[HSE06] ferroelectric orthorhombic HfO₂, Ti_Hf–Sc_Hf (remark: the host may rearrange around Sc_Hf–Ti_Hf(+1)): (0/+) charge transition level above the VBM = 0.59 eV, (0/+) charge transition level below the CBM = 5.50 eV
[r²SCAN] Zr5AgPb3 (P63/mcm), neutral Ag vacancy, Ag-rich: defect formation energy (no ionic relaxation) = 0.67 eV, Δμ_tot = 0.0 μB
[HSE06] CuMg₂InS₄ (110) (No. 121), top layer S, then 2 Mg, from the bulk band edges: VBM depth below vacuum = 6.1 eV
[r²SCAN] MnAu (110) (No. 123), top layer MnAu, then MnAu: mean of the two principal surface stresses (tension positive) = 1.8 N/m
[r2SCAN with HSE06 band edges] Ca₂VO₄Cl (No. 57), Li_Ca center, Wyckoff 4d, x = 0.36, y = 0.53, z = 0.25 (remark: further charges may be stable): number of unpaired electrons in the 0 charge state = 1, number of unpaired electrons in the -1 charge state = 0.00
[r2SCAN with HSE06 band edges] yttrium aluminium monoclinic (Y₄Al₂O₉): p-type doping limit above the VBM = 1.44 eV, EC − EF at the n-type dopability limit = 0.53 eV
[HSE06] GaGeAsS (P3m1): calculated band gap of the monolayer = 2.27 eV
[r²SCAN] Sc₃SeS₃ (No. 214), V_S× center, S-rich limit: defect formation energy (no ionic relaxation) = 4.67 eV, Δμ_tot = 0.0 μB